According to a hydrogen-like model (on r2SCAN's band mass), interstitial Al in sillenite-type Bi12GeO20 (remark: a hydrogen-like estimate) has a donor ionization energy ΔE_D from the conduction band edge of 0.01 eV.
According to r2SCAN, platinum diselenide (space group R-3m) has a r2SCAN high-frequency relative permittivity of 14.42.
According to r2SCAN, NdNiP2 (space group Pnma) (remark: 4f moments left out) has a total magnetic moment per atom of 0.00 Bohr magnetons per atom.
According to RPBE, the (111) facet of manganese monoboride (space group Cmcm) has an O adsorption energy (RPBE) of -0.67 eV.